First-principles data

The Ni 2p core level of Pd<sub>3</sub>NiSi<sub>4</sub> (space group P2<sub>1</sub>/m) (reference: NiAl, in space group 221) was studied in r²SCAN, where its binding energy relative to the Fermi level equals 853.35 eV, its core-level binding energy shift equals 0.55 eV, its initial-state contribution to the core-level shift equals 0.60 eV and its BE shift due to core-hole screening equals -0.06 eV. Within r2SCAN+rVV10, BiAuRb<sub>2</sub> (space group Cmcm) is found to have a phonon free energy at 50 K of 9 meV atom⁻¹, a phonon free energy at 100 K of -4 meV atom⁻¹, a phonon free energy at 200 K of -46 meV atom⁻¹, a phonon free energy at 298 K of -100 meV atom⁻¹, a phonon free energy at 600 K of -310 meV atom⁻¹ and a phonon free energy at 1000 K of -648 meV atom⁻¹. Within r²SCAN, NaCl-type SrO (calculated at 300 K) is found to have a percentage ratio of third-order to harmonic forces under classical thermal sampling of 16, a 100 × τ<sub>4ph</sub>⁻¹/τ<sub>total</sub>⁻¹ for heat-carrying modes of 12 and a coherences' conductivity κ<sub>C</sub> as a percentage of total lattice thermal conductivity of 1. Within r2SCAN and HSE06, AgZn<sub>3</sub>C<sub>4</sub>O<sub>12</sub> (space group C2) is found to have an elastic stiffness constant C<sub>11</sub> of 160 GPa, an elastic stiffness constant C<sub>12</sub> of 95.7 GPa, an elastic stiffness constant C<sub>13</sub> of 103 GPa, an elastic stiffness constant C<sub>22</sub> of 216 GPa, an elastic stiffness constant C<sub>23</sub> of 86.0 GPa and an elastic stiffness constant C<sub>33</sub> of 169 GPa. Within r²SCAN, Sn<sub>3</sub>In<sub>4</sub>O<sub>12</sub> (space group P-1) (remark: without LO-TO splitting) is found to have a top zone-centre optical mode of 710 cm^-1. BiGaO3 (space group Pmc21) was studied in r²SCAN, where its electronic dielectric constant equals 5.15, its ionic dielectric constant equals 44.4, its refractive index n equals 2.27, its birefringence Δn equals 0.194, its electronic zero-frequency reflectivity R(0) equals 0.151 and its electronic polarizability volume equals 8.91 Å³ per formula unit. Within HSE06 + SOC, n-type conduction in CrLa<sub>2</sub>O<sub>6</sub> (space group C2/c) (remark: The electrons are so heavy that they may hop rather than move in bands, which the calculation assumes) is found to have a thermoelectric power at 600 K and a carrier density of 1e+18 cm⁻³ of -838 μV/K, a thermoelectric power at 600 K and a carrier density of 1e+19 cm⁻³ of -639 μV/K, a thermoelectric power at 600 K and a carrier density of 1e+20 cm⁻³ of -442 μV/K and a thermoelectric power at 600 K and a carrier density of 1e+21 cm⁻³ of -248 μV/K. Y<sub>7</sub>LaO<sub>12</sub> (space group C2/c) was studied in r²SCAN, where its mean α<sub>L</sub> (1000 K) equals 8.1 ×10⁻⁶ K⁻¹ and its mean α<sub>L</sub> (1300 K) equals 8.2 ×10⁻⁶ K⁻¹. Au<sub>2</sub>BaGeSe<sub>3</sub>S (space group P1) was studied in r2SCAN+rVV10, where its maximum phonon frequency equals 368 cm^-1, its highest longitudinal-optic mode frequency at the Brillouin zone centre equals 368 cm^-1, its arithmetic mean of the phonon frequencies equals 138 cm^-1, its Debye temperature Θ<sub>D</sub> based on the mean phonon frequency ⟨ω⟩ equals 265 K, its width of the largest phonon bandgap equals 41 cm^-1 and its zero-point energy correction equals 25.7 meV atom⁻¹. BiRbTe<sub>2</sub> (space group R-3m) was studied in r2SCAN+rVV10, where its one-dimensional rms displacement of Rb atoms at 0 K equals 0.055 Å, its one-dimensional rms displacement of Bi atoms at 0 K equals 0.039 Å and its one-dimensional rms displacement of Te atoms at 0 K equals 0.043 Å. NiAgF<sub>3</sub> (space group Cmcm) (calculated at 300 K) was studied in r2SCAN+U, where its κ<sub>lat</sub> (a axis) equals 4.1 W/m·K, its lattice thermal conductivity along the b axis equals 1.5 W/m·K and its κ<sub>L</sub>,c equals 3.5 W/m·K. rhombohedral BiBaO<sub>3</sub> was studied in r²SCAN (remark: has imaginary modes), where its ω<sub>LO</sub>,max equals 525 cm^-1.